## Ga2Al5SiP2Sb6 (space group P1), far pair
HSE06 results
computed largest eigenvalue gap in the neighborhood of the Fermi level: 0.507 eV
computed energy of the lowest unoccupied state relative to the highest occupied state: 0.000 eV

## AgCu₆ (space group Immm, no. 71), (110) face, 6.3 Å thick film
LDA results
density of states within about 0.2 eV of the Fermi energy: 0.334 states/eV per atom